Computed values

* trigonal praseodymium oxysulfide in #164: DFT-r2SCAN hole mass (in the ab plane) 1.1 m_e, hole mass (along c) 3.2 m_e
* orthorhombic Au3 Mg8 Sn2 in #65: DFT-r2SCAN reflectance (450 nm) 58 %, reflectance (550 nm) 50 %, reflectance (633 nm) 55 %, reflectance (650 nm) 57 %
* rhombohedral As1 Ca2 Pt3 in #166: DFT-r2SCAN mean Bader charge (Ca) 1.39 e, mean Bader charge (Pt) -0.87 e, mean Bader charge (As) -0.18 e
* tetragonal Ag1 Pd6 Sc1 in #123: DFT-r2SCAN wavelength (dip in reflectance) 620 nm, reflectance (dip in reflectance) 49 %
* hexagonal Fe1 La1 Ni2 in #194: DFT-r2SCAN colour CIELAB (L*) 80, colour CIELAB (a*) -4, colour CIELAB (b*) 3, colour CIELAB (C*) 5
* orthorhombic Al3 Pt1 V12 in #47: DFT-r2SCAN net magnetic moment 0.00 μB/atom
* monoclinic NH4VO(PO4)·H2O in #4: r²SCAN+U+rVV10 mean Bader charge (N) -1.19 e, mean Bader charge (H) 0.55 e, mean Bader charge (V) 2.16 e, mean Bader charge (P) 3.86 e, mean Bader charge (O) -1.36 e
* orthorhombic Hf1 Mg14 Zn1 in #38: DFT-r2SCAN mean Bader basin volume (Mg) 16.5 Å³, mean Bader basin volume (Hf) 71.0 Å³, mean Bader basin volume (Zn) 36.0 Å³
* Wadsley–Roth Nb12WO33: DFT-r2SCAN gap slope with pressure 10.8 meV/GPa, calculated gap slope with log volume -1.83 eV, calculated least direct gap slope with log volume -1.75 eV, hydrostatic bulk modulus 170 GPa
* triclinic C16H19N2Sb in #2: r²SCAN+rVV10 formation energy -0.05 eV/atom
* tetragonal Pt2 Rh1 Ru1 in #99: DFT-r2SCAN interband ε2 (3 eV) 16, interband ε2 (5 eV) 4.4
* trigonal Mo1 S2 Se4 V2 in #156: r²SCAN+rVV10 electron mass (in the ab plane) 0.66 m_e
* rhombohedral Hg1 I6 In2 Np1 in #146: r²SCAN+U energy above hull 144 meV/atom, density 4.85 g/cm³
* tetragonal Ba1 Fe1 O10 Si4 in #129: r²SCAN+U site moments (Fe) 3.44 μB
* orthorhombic Cd2 O8 Pa1 Pu1 in #65: DFT-r2SCAN energy above hull 43 meV/atom, cohesive energy 5.29 eV/atom, density 8.00 g/cm³, formation energy with spin-orbit coupling -2.476 eV/atom
* monoclinic Ag4 Ba3 Sn8 in #12: DFT-r2SCAN resistivity times mean free path along worst axis 54.6 ×10⁻¹⁶ Ω m²
* triclinic potassium tetrasilicate in #2: DFT-r2SCAN distance to the next valence band 0.01 eV
* natisite-type lithium vanadyl silicate: r²SCAN+U electron mass (in the ab plane) 14 m_e, electron mass (along c) 10 m_e
* rhombohedral Ca3 Pd4 in #148: DFT-r2SCAN unscreened plasma energy of free electrons 3.66 eV, least unscreened plasma energy over polarisations 3.55 eV, lowest plasmon 9.62 eV, plasmonic quality −ε1/ε2 at 633 nm 0.50, sunlight absorbed by an opaque piece 42 %, daylight through a 10 nm film 46 %
* hexagonal Ba3 O9 Sc2 Te1 in #186: DFT-r2SCAN field gradient Vzz (Te) -1.21 ×10²¹ V/m², field gradient's asymmetry (Te) 0.00
* orthorhombic Ag1 Sn1 Sr1 in #62: DFT-r2SCAN permittivity at 633 nm (ε1) 9.4, permittivity at 633 nm (ε2) 15
* NiPt4Cu in P4/mmm: DFT-r2SCAN permittivity at 633 nm (ε1) -17, permittivity at 633 nm (ε2) 21
* orthorhombic Bi5 Cu2 Rb3 S10 in #58: r²SCAN+rVV10 electron mass (along c) 0.17 m_e, electron mass (along a) 22 m_e
* rhombohedral Ag1 Sn2 Te4 in #166: r²SCAN+rVV10 elastic constant (C11) 81.7 GPa, elastic constant (C12) 31.9 GPa, elastic constant (C13) 24.0 GPa, elastic constant (C33) 37.4 GPa, elastic constant (C44) 14.2 GPa, elastic constant (C14) 4.9 GPa
* Zr2TaZn in P4/mmm: DFT-r2SCAN unscreened plasma energy of free electrons 4.95 eV, least unscreened plasma energy over polarisations 3.74 eV, lowest plasmon 17.43 eV, sunlight absorbed by an opaque piece 40 %, daylight through a 10 nm film 25 %, width of hyperbolic range 0.00 eV
* monoclinic Al2 Au3 Ga1 in #11: DFT-r2SCAN plasma frequency 5.45 eV, rms Fermi velocity 9.30 ×10⁵ m/s, resistivity times mean free path 16.1 ×10⁻¹⁶ Ω m², lowest plasma frequency 4.31 eV, highest plasma frequency 6.12 eV, resistivity times mean free path along best axis 13.7 ×10⁻¹⁶ Ω m²
* orthorhombic Ce1 Co1 Cs1 S3 in #63: DFT-HSE06 calculated least direct gap 1.07 eV
* monoclinic Cd1 La2 O6 Pd1 in #14: DFT-r2SCAN hole mass (along a) 2.4 m_e, hole mass (along b) 2.4 m_e, hole mass (normal to the ab plane) 4.1 m_e
* Li6CuB4O10 in P-1: DFT-r2SCAN energy above hull 13 meV/atom, cohesive energy 5.50 eV/atom, density 2.60 g/cm³
* Sc2Rh5Sn in Pbam: DFT-r2SCAN interband ε2 (3 eV) 18, interband ε2 (5 eV) 9.2
* rhombohedral Cr1 Mn2 Se6 V1 in #146: DFT-r2SCAN magnetisation 0.74 T, spin polarisation at Fermi level 100 %
* tetragonal Ir5 Sc1 Y4 in #123: DFT-r2SCAN elastic constant (C11) 202 GPa, elastic constant (C12) 95.3 GPa, elastic constant (C13) 130 GPa, elastic constant (C33) 204 GPa, elastic constant (C44) 62.2 GPa, elastic constant (C66) 57.9 GPa